crystal; case; theory; remark; result
amorphous HfO2 with a surface fluorine density of 6.7 nm⁻²; "C atom (bonded to 3 H and Al; C-Al 1.94 Å) of intact adsorbed AlMe3, surface coverage 0.84 nm⁻²"; PBEsol ΔSCF on r2SCAN+rVV10 geometries; "its lab check passed, but had no case like this; one small patch, and a learned potential made the glass; the surface is metastable, as it has a lower form"; binding energy E_b of the carbon 1s level with respect to the vacuum level of the surface without adsorbates (calibrated to one measured line) 288.38 eV
(101) surface of α-cristobalite SiO2 with a single-silanol density of 4.9 nm⁻²; "C atom (in C4H11GaN2; bonded to 3 H and N; one of 3 alike) of the adsorbed product of the step O-Ga(NMe2)2* + H → O-Ga(NMe2)(NMeCH2)* + H2 (earlier: Ga(NMe2)3 monomer binds at O-H and loses NMe2 as HNMe2), surface coverage 0.61 nm⁻²"; r2SCAN ΔSCF on r2SCAN+rVV10 geometries; "its lab check passed, but had no case like this; the product may have lower forms"; binding energy E_b of the carbon 1s level with respect to the vacuum level of the surface without adsorbates (calibrated to one measured line) 291.47 eV
non-crystalline Al2O3 carrying 7.2 OH per nm² of surface; "C atom (in a molecule with no bond to the surface; bonded to 3 C and Ru; one of 3 alike) of intact adsorbed (2,4-dimethylpentadienyl)(ethylcyclopentadienyl)ruthenium, surface coverage 0.90 nm⁻²"; r2SCAN ΔSCF on r2SCAN+rVV10 geometries; "its lab check passed, but had no case like this; one small patch, and a learned potential made the glass; the surface is metastable, as it has a lower form"; binding energy E_b of the carbon 1s level with respect to the vacuum level of the surface without adsorbates (calibrated to one measured line) 289.88 eV
Si(110), with one H on each top Si atom; "C atom (in C5H3F6O2; bonded to 2 C and O) of reacted hexafluoroacetylacetone (enol) (turned into C5H3F6O2 (with H from the slab, on Si)), coverage 0.80 per nm²"; r2SCAN ΔSCF on r2SCAN+rVV10 geometries; "its lab check passed, but had no case like this; other products may be lower; less sure, as electrons probably drifted into a level that the hole pulls down"; binding energy E_b of the carbon 1s level with respect to the vacuum level of the surface without adsorbates (calibrated to one measured line) 291.80 eV
bare Ru(0001); C atom (bonded to 3 H and N) of intact adsorbed HNEtMe, coverage 0.99 per nm²; RPBE ΔSCF on r2SCAN+rVV10 geometries; its lab check passed, but had no case like this; C 1s binding energy (referenced to the Fermi level, calibrated to one measured line) 285.57 eV